cubic ZnTe, Ta interstitial by r2SCAN+rVV10 → d$_{min}$(Ta–Zn), q = +2 2.81 Å, d$_{min}$(Ta–Zn), q = +1 2.65 Å, d$_{min}$(Ta–Zn), q = 0 2.62 Å, d$_{min}$(Ta–Zn), q = -1 2.64 Å